When SiHMe3 adsorbed on hydroxylated monoclinic HfO2(001), with 7.6 bridging OH per nm² (associative (non-dissociative) adsorption at 0.95 nm⁻²) is calculated with ωB97M-V//r2SCAN+rVV10 (remark: not checked against measurements), the adsorption energy (negative if bound) is -0.73 eV.
When a Ga atom (neighbours O at 1.82, 1.82, 1.86 and 1.91 Å; nearest metal Ga at 2.99 Å; 4.97 Å from the defect) at an O vacancy holding one H (charge 0; as H on metal; the missing O was bonded to 1 Ga and 2 Zn; nearest metals Zn at 1.6 Å, Ga at 1.9 Å, Zn at 1.9 Å, Ga at 3.3 Å and Ga at 3.4 Å) in amorphous Ga-Zn oxide (Ga:Zn = 1:1) is calculated with r2SCAN (remark: a learned potential made the glass; this form is never the stable one in HSE06), the local s spin magnetization inside the PAW sphere is 0.006 electrons, the on-site p spin magnetisation within the PAW radius is 0.007 electrons and the d-orbital spin population in the atom's PAW sphere is 0.002 electrons.
When the Pd(001)/PbTiO3(001)/SrRuO3(001) capacitor, listed top to bottom, with SrO-ended SrRuO3 and tetragonal P4mm PbTiO3, in short circuit (17 cation planes thick, ending in TiO2, cubic perovskite SrRuO3 and fcc Pd strained to fit the film, abrupt single-domain model, polarized toward the top interface) is calculated with PBEsol with a finer k-mesh on r2SCAN+rVV10 geometries (remark: the same calculation in HSE06 missed its lab check; sensitive to spin; a band edge is near the Fermi level in r2SCAN+rVV10, so carriers may spill into the film), the Φn (P pointing away from the interface) is 1.11 eV, the electron SBH at the interface on the head side of the polarization vector is -0.05 eV, the Φp (P pointing away from the interface) is 0.46 eV and the depth of the valence-band maximum below the electrode Fermi level (P toward the interface) is 1.63 eV.
We ran LAK + Landauer transport on molybdenum substituted for silicon at the (101) twin boundary in MnP-structured NiSi (solute coverage 1.98 atoms/nm²) (remark: the same calculation in r2SCAN missed its lab check on pure metals' clean boundaries; a lower structure may exist; may not be converged) and found that its solute-induced increase in specific grain boundary resistance is 0.91 fΩ m², its AR is 2.66 fΩ m², its mean electron reflection probability is 62.2 % and its specific Landauer conductance (per unit area) is 0.2338 ×10¹⁵ S/m².